We ran rev-vdW-DF2 on the band of the O-H stretch of OH bonded to Ge and Hf (one mode per cell) at the reacting site after the step O-H* + HfCl4 → O-HfCl3* + HCl on Ge(100)-(2×1), with one OH and one H on each dimer, and every OH on the same side of the row (1.3 nm² cell) (remark: the product may have lower forms) and found that its mean bond length ⟨r⟩ of the stretching bonds is 0.983 Å.
We ran spin-polarized r2SCAN+rVV10 on geometries relaxed without spin on a shorted capacitor of tetragonal (P4mm) BaTiO3 (001) between RuO2-ended SrRuO3(001) electrodes (17 cation planes thick, ending in BaO, at -2% biaxial strain, cubic perovskite SrRuO3 strained to fit the film, abrupt single-domain model) (remark: the same calculation in r2SCAN+rVV10 missed its lab check; sensitive to spin; carriers spilled into the film in r2SCAN+rVV10, so barriers and fields reflect a pinned band edge, not the interface; includes any change in the interface's bonding) and found that its ΔΦB for electrons (P away from electrode − P toward electrode) is 1.16 eV.
When a suspended (100)-oriented film, 0.95 nm in thickness, of cubic Rh (Fm3̄m) (thickness of 5 atomic planes) is calculated with DFT-r2SCAN, the separation of atomic planes 1 and 2 from the top after relaxation is 1.812 Å, the separation of atomic planes 2 and 3 from the top after relaxation is 1.918 Å and the separation of atomic planes 3 and 4 from the top after relaxation is 1.918 Å.
We ran DFT-HSE06 on Os on Pt's site in free-standing monolayer 1T-PtSe2 (remark: a charge is only barely stable) and found that its charge state with the lowest formation energy at midgap EF is 0.00 e, its highest stable charge state is 1 e and its lowest stable charge state is -1 e.